First-principles data

Task: estimate the r2SCAN result for a neutral tungsten vacancy (site 2 of 2) in W3NbSi8 [P4/mmm] (48-atom supercell).
Answer: density of states within about 0.4 eV of the Fermi level 0.216 states/eV per atom

Q: What does HSE06 give for a gold-on-silver substitution (site 3 of 3) in Al3ZnAg4Ca2 [P-4m2] (1-in-16 replacement)?
A: The density of states within about 0.4 eV of the Fermi level is 0.437 states/eV per atom.

Task: estimate the SG4 result for GaNiPt2 [P4/mmm].
Answer: density of states within about 0.4 eV of the Fermi level 0.819 states/eV per atom

Q: What does mBEEF give for Cs substituting for Ba in Ba2Nb5O9 [P4/mmm] (1 in 4)?
A: The density of states within about 0.4 eV of the Fermi level is 0.181 states/eV per atom.

Task: estimate the BEEF-vdW result for a niobium-on-titanium substitution in Ag3Ti3S8 [R-3m] (1-in-6 replacement).
Answer: density of states within about 0.4 eV of the Fermi level 0.371 states/eV per atom

Task: estimate the LDA result for Rh2MnTi3 [P4/mmm].
Answer: density of states within about 0.4 eV of the Fermi level 0.812 states/eV per atom

Q: What does MS-B86bl give for a neutral tungsten vacancy (site 2 of 2) in W2NbS3Se3 [P3m1] (36-atom supercell) (remark: doubtful: the cells may differ in a second way, such as a distortion that only some of them made, so their differences needn't come from the stated change)?
A: The density of states within about 0.4 eV of the Fermi level is 0.449 states/eV per atom.

Task: estimate the rev-vdW-DF2 result for a barium-on-lanthanum substitution in SnIn2La [P4/mmm] (1-in-8 replacement).
Answer: density of states within about 0.4 eV of the Fermi level 0.537 states/eV per atom

Task: estimate the PBEsol result for a lithium-on-tungsten substitution in WHfSi [Pnma] (1-in-8 replacement).
Answer: density of states within about 0.4 eV of the Fermi level 0.368 states/eV per atom

Q: What does r2SCAN give for a neutral cobalt vacancy in AgCo4Ta [F-43m] (24-atom supercell)?
A: The density of states within about 0.4 eV of the Fermi level is 0.840 states/eV per atom, the spin polarisation near the Fermi level is -48.23 %, the net spin moment of the cell is 21.6 μB and the largest spin moment on one atom is 1.766 μB.

Q: What does BEEF-vdW give for Al3RuTa2 [P6_3/mmc]?
A: The density of states within about 0.4 eV of the Fermi level is 0.655 states/eV per atom.

Task: estimate the HISS result for a neutral nickel vacancy (site 2 of 3) in ZnNi4Ca2P3 [P-4m2] (30-atom supercell).
Answer: density of states within about 0.4 eV of the Fermi level 0.312 states/eV per atom

Task: estimate the PBEsol result for ZrHfCN [P3m1].
Answer: density of states within about 0.4 eV of the Fermi level 0.231 states/eV per atom

Task: estimate the r2SCAN+SOC result for Cu4La5P4O4Cl2 [I4/mmm].
Answer: density of states within about 0.4 eV of the Fermi level 0.169 states/eV per atom

Task: estimate the MS1 result for AlPtCaBa [R3m].
Answer: density of states within about 0.4 eV of the Fermi level 0.877 states/eV per atom

Q: What does r2SCAN give for In3Se2S2 [Imma]?
A: The density of states within about 0.4 eV of the Fermi level is 0.302 states/eV per atom.